First-principles data

bare Si(100)-p(2×2) surface with asymmetric dimers, one impact of a neutral 25 eV Ar atom, incident along the normal, aimed at a point 0.1 Å from the middle of the widest gap between the top atoms, on a line that passes 2.00 Å from Si 1.4 Å below the top and 0.10 Å from Si 2.7 Å below the top, slab at 0 K, depths below the host's highest atom, negative above it
functional: r2SCAN molecular dynamics
remark: the slab is thin for this impact; one trajectory, not a mean
depth coordinate of the projectile at time 36 fs: 1.30 Å
depth coordinate of the projectile at time 50.5 fs: 1.71 Å
depth coordinate of the projectile at time 214.5 fs: 2.89 Å
depth coordinate of the projectile at time 382.5 fs: 1.62 Å
depth coordinate of the projectile at time 547.5 fs: -0.21 Å
depth coordinate of the projectile at time 682.5 fs: -2.75 Å

bare (100) face of W, one impact of a neutral 15 eV He atom, θ = 0° from the surface normal, impact parameter b = 0.53 Å (W, top layer) and 1.73 Å (W, depth 1.5 Å), T<sub>slab</sub> = 0 K, depth = 0 at the topmost host atom, negative above
functional: r2SCAN molecular dynamics
remark: one trajectory, not a mean
depth coordinate of the projectile at time 0.5 fs: -3.47 Å
depth coordinate of the projectile at time 2.9 fs: -2.82 Å
depth coordinate of the projectile at time 5.3 fs: -2.17 Å
depth coordinate of the projectile at time 7.8 fs: -1.52 Å
depth coordinate of the projectile at time 10.5 fs: -0.97 Å
depth coordinate of the projectile at time 11.5 fs: -0.94 Å